Calculated properties

| Compound | Space group | Case | Functional | Remark | Result |
|---|---|---|---|---|---|
| amorphous SiO2 with 4.1 F per nm² | - | etch step (*O)3SiF + FNO(g) → (*O)2SiF2 + *ONO (FNO breaking the Si-O back bond), at the Si that starts bonded to F at 1.56, O at 1.61, O at 1.62 and O at 1.64 Å, whose 1.64 Å bond breaks, 1.45 nm² cell | rev-vdW-DF2//r²SCAN+rVV10 | not checked against measurements; one patch of a glass that a learned potential made; one site of one small amorphous model; the surface is metastable, as it has a lower form | E<sub>ads</sub> of the reactant (negative if bound) -0.31 eV; energy of the product state with respect to the non-interacting reactants -1.25 eV |
| gas-phase ligand exchange between WBr5 and GeH4 to form WHBr4 and GeH3Br | - | - | transition-state theory with Eckart tunneling on ωB97M-V//ωB97X-D3(BJ) | not checked against measurements; strong spin-orbit coupling is left out | log₁₀ of the rate coefficient in cm³ molecule⁻¹ s⁻¹ at 100 °C in the high-pressure limit -22.7; log₁₀ of the rate coefficient in cm³ molecule⁻¹ s⁻¹ at 200 °C in the high-pressure limit -20.9; log₁₀ of the rate coefficient in cm³ molecule⁻¹ s⁻¹ at 300 °C in the high-pressure limit -19.6; log₁₀ of the rate coefficient in cm³ molecule⁻¹ s⁻¹ at 400 °C in the high-pressure limit -18.8 |
| the reaction MoF6* → MoF5* + F* on Mo(110) precovered with 10.7 CO per nm² | - | 1.12 nm² cell | r²SCAN+rVV10//rev-vdW-DF2 | the same calculation in rev-vdW-DF2 missed its lab check on clean surfaces' barriers; it binds differently on the clean surface; the clean surface's value is doubtful | change in apparent activation energy relative to the clean surface, both measured from the gas phase 2.04 eV |
| amorphous In-Ga-Zn oxide (In:Ga:Zn = 5:1:6) | - | O atom (bonded to 1 In and 3 Zn at 1.91 to 2.06 Å), defect-free, quenched sample 5 | HSE06 on r²SCAN geometries | such values missed their lab check; a learned potential made the glass | ¹⁷O NMR quadrupolar coupling parameter C_Q -2.30 MHz |
| clean (-111)-oriented monoclinic ZrO<sub>2</sub> surface | - | I atom (bonded to Hf, and to 2 Zr of the surface) of intact adsorbed HfI4, areal coverage of 0.75 per square nanometer | PBEsol ΔSCF on r²SCAN+rVV10 geometries | not checked against measurements | I 3d5/2 BE shift (reference: I attached to Hf in HfI<sub>4</sub> vapor) -1.79 eV |
| pristine Au(111) | - | ordered monolayer of the phosphonic acid C18H39O3P (R-PO(OH)2 → RPO3* + H2, R = octadecyl), surface density 3.92 molecules per nm², 2 in each cell | rev-vdW-DF2 | not checked against measurements; without the herringbone reconstruction | grafting energy per molecule from the vapour onto the ungrafted surface (favourable when negative) -0.19 eV; energy change per unit area on reaction of the gas with the uncoated surface (negative if energy is released) -0.7 eV/nm²; bare-substrate work function 5.49 eV |
| adsorbate-free RuAl(110) | - | ordered monolayer of the thiol C12H26S (R-SH → RS* + ½ H2, R = dodecyl), surface density 3.19 molecules per nm², 2 in each cell | optB88-vdW on rev-vdW-DF2 geometries | this kind of calculation missed its lab check; r2SCAN+rVV10's magnetism here may be an artefact; such changes were mostly too negative; noisy by about 0.05 eV | work function shift ΔΦ on coating -1.14 eV |
| a-InZnO (In:Zn = 1:2) | - | O atom (bonded to 2 In and 2 Zn; to 1 In and 3 Zn without the defect; 1.95 Å from the defect) at an O vacancy holding one H (charge -1; as H on metal; the missing O was bonded to 3 In and 2 Zn; nearest metals In at 1.8 Å, Zn at 2.1 Å, In at 2.3 Å, In at 2.8 Å and Zn at 2.9 Å) | HSE06 on r²SCAN geometries | such values missed their lab check; a learned potential made the glass; it may ionize in a larger cell; metals trap two of the electrons, and in HSE06 such forms are almost never as stable as charge +1 | ¹⁷O NMR quadrupolar coupling parameter C_Q 1.11 MHz |
| reaction SiCl* → Cl* + Si* on Ru/Si-terminated CsCl-type RuSi(110) precovered with 6.2 P per nm² | - | 0.97 nm² surface supercell | rev-vdW-DF2 | this method missed its lab check on clean surfaces' barriers; the surface itself rearranges; the barrier may be too high, as the path starts above the reactants' lowest state | E<sub>TS</sub> − E(separately adsorbed products) 0.05 eV |
| pristine Rh(111) | - | N atom (bonded to 2 C and Al, and to Rh of the surface; one of 3 alike) of intact adsorbed Al(NMe2)3, areal coverage of 1.01 per square nanometer | PBEsol ΔSCF on r²SCAN+rVV10 geometries | not checked against measurements | core-level N 1s binding-energy shift (relative to N bonded to 2 C and Al in gaseous Al(NMe2)3, after adding the adsorbate-free surface's work function) 0.42 eV |
| low-density non-crystalline InGaZnO<sub>4</sub> (mass density 5.53 g/cm³) | - | In atom (neighbours O at 2.10, 2.10, 2.19, 2.21, 2.22 and 2.35 Å; nearest metal In at 3.23 Å; 4.65 Å from the defect) at an O vacancy with one H 2.4 Å away (charge 0; as H on metal; the missing O was bonded to 2 In and 1 Zn; the metals nearest to the vacant site are In at 1.9 Å, In at 2.3 Å, Zn at 2.4 Å, In at 3.2 Å and Zn at 3.3 Å) | LAK on r²SCAN geometries | not checked against measurements; a learned potential made the glass; the isotropic part lacks core polarization; this form is never the stable one in HSE06 | ¹¹⁵In isotropic hyperfine coupling constant 62.5 MHz; A<sub>min</sub>(¹¹⁵In) (hyperfine principal value of smallest magnitude) 61.2 MHz; principal value of A(¹¹⁵In) with the second-largest magnitude 62.0 MHz; ¹¹⁵In A-tensor principal value (largest by absolute value) 64.2 MHz |
| a-GaZnO (Ga:Zn = 1:5) | - | Zn atom (bonded to 4 O; 3.79 Å from the defect) at interstitial H (charge -1; as H on metal; nearest metals Zn at 1.6 Å, Ga at 2.6 Å, Zn at 2.7 Å, Zn at 3.0 Å and Ga at 3.0 Å) | HSE06 on r²SCAN geometries | such values missed their lab check; a learned potential made the glass; usually not the lowest form at this charge; includes a lasting rearrangement of the glass | ⁶⁷Zn NQCC (C_Q) 10.9 MHz |
| zinc-blende GaAs | F-43m | Zn on Ga's site next to a vacancy of Ga, net spin 2 μB at charge 0 and 1 μB at charge -1 | HSE06 | the same atoms are lower as another defect; it has rearranged away from the named sites | ε(1-/0) − E<sub>v</sub> 0.48 eV; E<sub>c</sub> − ε(1-/0) 0.87 eV |
| gas-phase ligand-exchange reaction VCl<sub>4</sub> + Al(C<sub>2</sub>H<sub>5</sub>)<sub>3</sub> → V(C<sub>2</sub>H<sub>5</sub>)Cl<sub>3</sub> + Al(C<sub>2</sub>H<sub>5</sub>)<sub>2</sub>Cl | - | - | PBE0-D3(BJ)//ωB97X-D3(BJ) | not checked against measurements; part of the path wasn't followed, so the barrier may be higher | transition-state enthalpy at 298 K (relative to the separated reactants, doublet path) -24.9 kJ/mol |
| oxidation of the Ge–Ge bond in the germanium cluster model Ge(GeH<sub>3</sub>)(OH)F–GeH<sub>3</sub> by peracetic acid in aqueous solution | - | microsolvated by 3 additional H2O, c(etchant) = 1 mol/L, oxidation in multiple steps | ωB97M-V/SMD//B3LYP-D4 | this method missed its lab check; B3LYP-D4 and ωB97M-V disagree, so the saddle may be misplaced; probably too high, as this functional overestimates saddles with a long O-O bond; ωB97M-V's barriers for Ge and SiGe are far above those from measured etch rates | gas-phase electronic energy term in the Gibbs free energy barrier ΔG‡ at 25 °C 30.2 kJ/mol; continuum solvation contribution to the Gibbs energy of activation at 25 °C 17.2 kJ/mol; zero-point component ΔE<sub>ZPE</sub> of the Gibbs activation energy at 25 °C 1.7 kJ/mol; ΔH‡_thermal (25 °C, excl. ZPE) -0.4 kJ/mol; activation entropy term −TΔS‡ at 25 °C 56.9 kJ/mol |
| cubic BN (F-43m) doped with Ge on 6.25% of the B sites (5.3×10²¹ cm⁻³) | - | periodic charge-neutral doping, pristine r2SCAN lattice constants, SOC not included | LAK on r²SCAN geometries | not checked against measurements | mean energy of the Ge s level in the conduction band (above the valence band edge) 8.24 eV; bottom of the Ge s level in the conduction band (above the valence band edge) 8.10 eV; top of the Ge s level in the conduction band (above the valence band edge) 8.34 eV; filling of the Ge s level in the conduction band 0.0 %; share on Ge of the Ge s level in the conduction band 32 % |
| C | Fd-3m | Mg on C's site, net spin 1 μB at charge -1 and 0 μB at charge -2 | DD-r²SCAN | - | configuration-coordinate difference ΔQ between the q = -1 and q = -2 equilibrium geometries 0.37 amu^½ Å; maximum atomic displacement between charge states -1 and -2 0.06 Å |
| AlClI<sub>2</sub>(ads) on (Al,Co)-terminated CoAl(110) with Cl preadsorbed at 6.6 nm⁻² | - | 0.91 nm² surface supercell | RPBE//rev-vdW-DF2 | the same calculation in rev-vdW-DF2 missed its lab check on clean surfaces; the layer rearranges into a higher form than its reference, and a lower one may exist | adsorption energy (negative values indicate binding) 0.74 eV |
| amorphous Al<sub>2</sub>O<sub>3</sub> layer on beta-Ga<sub>2</sub>O<sub>3</sub>(-201) | - | O vacancy with added 2 H (charge +2; 2.4 Å into the β-Ga2O3 from the interface; nearest its centre are Ga at 1.4 Å, H at 1.5 Å and O at 1.7 Å) in a stack | PBEsol on HSE06 geometries | atoms' shifts narrowly missed their lab check; one small model of the interface; the glass has partly ordered | defect-induced initial-state O 1s core-level shift for one atom 4.1 Å from the defect center 0.60 eV; defect-induced initial-state Ga 2p core-level shift for one atom 4.1 Å from the defect center 0.89 eV; defect-induced initial-state Ga 2p core-level shift for one atom 4.9 Å from the defect center 0.77 eV; defect-induced initial-state Ga 2p core-level shift for one atom 5.0 Å from the defect center 0.76 eV |
| a-InZnO (In:Zn = 1:1) | - | Zn atom (bonded to 4 O; 3.72 Å from the defect) at an O vacancy holding two H (charge +2; as one H on metal and a hydroxyl; the missing O was bonded to 3 In and 1 Zn; nearest metals Zn at 1.8 Å, In at 2.2 Å, In at 2.3 Å, In at 2.8 Å and In at 3.0 Å) | r²SCAN | not checked against measurements; a learned potential made the glass; without the cell's charged background, about 0.2 eV higher per unit of positive charge; with the core hole its sign may differ | Zn 1s binding energy shift in the initial-state approximation, relative to the Zn mean in the pristine film 0.19 eV; initial-state ΔBE(Zn 1s) vs. the same atom without the defect 0.33 eV |
| bulk AlSb (F-43m) in which 3.12% of the antimony sites are occupied by silicon (impurity density 5.4×10²⁰ cm⁻³) | - | regular array of uncharged dopant atoms, r2SCAN+rVV10-optimized cell of the undoped host, spin-orbit effects omitted | HSE06 on r²SCAN geometries | not checked against measurements | E<sub>c</sub>(L) − E<sub>CBM</sub> in the undoped host 0.191 eV; change in L-valley energy upon doping, measured from the conduction band edge 0.000 eV; undoped-host Γ-valley offset E<sub>Γ</sub> − E<sub>c</sub> 0.527 eV; Gamma-valley energy shift with respect to the CB edge due to doping -0.003 eV |
| a-InGaO (In:Ga = 1:5) | - | O atom (bonded to 3 Ga at 1.80 to 1.91 Å), quenched, defect-free, sample ID 5 | HSE06 on r²SCAN geometries | such values missed their lab check; a learned potential made the glass | ¹⁷O NMR quadrupolar coupling parameter C_Q 4.71 MHz |
| OH-terminated bixbyite In<sub>2</sub>O<sub>3</sub>(111) with a bridging OH density of 3.4 nm⁻² | - | C atom (in C2H3O2; bonded to 2 O and C) of the adsorbed product of the step OH* + AcOH → OAc* + H2O, areal coverage of 0.56 per square nanometer | r²SCAN+rVV10 | the product may have lower forms | smallest bonded C–O distance 1.25 Å; length of the longest carbon–oxygen bond 1.27 Å; internuclear distance of the carbon-carbon bond 1.51 Å; height above the topmost non-hydrogen atom of the adsorbate-free surface 1.2 Å |
| (100)-oriented silicon (2×1 surface, 1 NH<sub>2</sub> + 1 H on each dimer, all NH<sub>2</sub> on one side of the dimer row) | - | etch step (*Si)2(*SiH)Si(NH2) + HBr(g) → (*Si)2(*SiH)SiBr + NH3(g) (HBr replacing NH2), 1.18 nm² supercell | rev-vdW-DF2//r²SCAN+rVV10 | not checked against measurements; a proton is already shared or passed in the adsorbed state | E<sub>ads</sub> of the reactant (negative if bound) -1.06 eV |
| HfO<sub>2</sub>-on-SiO<sub>2</sub> dielectric stack on the (110) surface of silicon | - | Hf atom (bonded to 6 O at 1.86 to 2.57 Å; 2.5 Å from the defect's centre; 2.2 Å into the amorphous HfO2 from the SiO2/HfO2 interface nearest the channel's lower face) at interstitial H (charge +1; 1.2 Å into the amorphous HfO2 from the SiO2/HfO2 interface nearest the channel's lower face) in a stack | PBEsol ΔSCF on HSE06 geometries | atoms' shifts narrowly missed their lab check; one small model of the interface; a final state kept from drawing electrons into an empty level; the frozen core made Hf's shifts 21% too large in test molecules | Hf 4f binding energy shift relative to the average inside the defect-free amorphous HfO<sub>2</sub> 0.13 eV; Hf 4f initial-state shift with respect to the average binding energy in the interior of the amorphous HfO<sub>2</sub> without the defect 0.05 eV; core-hole screening part of the hafnium 4f XPS peak shift from the mean position inside the defect-free amorphous HfO<sub>2</sub> layer 0.08 eV |
| monoclinic gallium oxide | - | complex of a substitutional germanium impurity at the gallium site and a substitutional carbon impurity at the oxygen site, charge 0, spin 1/2, on the Ga site with 4 O at a mean 1.84 Å and the O site with 3 Ga at a mean 1.87 Å, about C1 symmetry, nucleus: O with 3 Ga at 1.85 to 1.94 Å, 2.96 Å from the atom with the most spin | PBEsol on HSE06 geometries | - | ¹⁷O hyperfine coupling (A<sub>xx</sub> + A<sub>yy</sub> + A<sub>zz</sub>)/3 -9.80 MHz; A<sub>dip</sub>(¹⁷O) (A∥ = A<sub>iso</sub> + 2A_dip) -5.53 MHz; oxygen-17 quadrupole coupling constant (QCC) 6.44 MHz; spin-up minus spin-down electron count in the atom's Voronoi cell 0.038 electrons |
| interstitially incorporated Rh in amorphous GeSe | - | q = +1, E<sub>F</sub> = E<sub>g</sub>/2 above the VBM, average of the lowest-energy sites of all cells | HSE06 on r²SCAN geometries | not checked against measurements; a learned potential made the glass | dissolution energy with respect to a free Rh atom -5.56 eV |
| 4H-SiC/SiO<sub>2</sub> heterostructure formed on the polar faces (model no. 4) | - | added F atom (bonded to 1 Si at 1.64 Å; 1.7 Å into the amorphous SiO2 from the interface at the Si face (0001) of 4H-SiC) at a regular C-C bond with added F (charge -1; 0.2 Å into the 4H-SiC from the interface at the Si face (0001) of 4H-SiC) in a stack | HSE06 | one small model of the interface; the passivant doesn't stay bonded at the defect | IAO partial charge on F in the ground state -0.57 e |
| NbSi2 | P6222 | Ni migration by the vacancy mechanism, on Nb's site, paired with a vacancy of Nb | optB86b-vdW on r²SCAN geometries | the same calculation in r2SCAN missed its lab check; an upper bound | diffusion activation energy at constant vacancy concentration 4.23 eV |
| bond cleavage in adsorbed SiClI<sub>2</sub> yielding SiI<sub>2</sub>* + Cl* on the Mo/Si termination of tetragonal MoSi<sub>2</sub>(110) | - | - | r²SCAN+rVV10//rev-vdW-DF2 | not checked against measurements | reaction energy E<sub>rxn</sub>, non-interacting separate adsorbates 0.12 eV |
| interstitially incorporated Zn in amorphous Nb<sub>2</sub>O<sub>5</sub> | - | charge state q = +2, arithmetic mean over cells | r²SCAN | a learned potential made the glass | Bader net charge q<sub>B</sub> of Zn at the top of the migration barrier 1.35 e; total magnetization at the diffusion saddle point 0.0 Bohr magnetons; distance from Zn to its nearest atom at the transition state of migration 1.88 Å; elastic strain energy of the glass network at the migration transition state 1.91 eV |
| a-InZnO (In:Zn = 2:1) | - | In atom (bonded to 5 O; to 6 O without the defect; 2.38 Å from the defect) at an O vacancy (charge +2; the missing O was bonded to 2 In and 2 Zn; nearest metals Zn at 2.1 Å, In at 2.4 Å, Zn at 2.5 Å, In at 2.7 Å and In at 3.2 Å) | HSE06 on r²SCAN geometries | such values missed their lab check, which had only other elements; a learned potential made the glass | C_Q(¹¹⁵In) -308 MHz |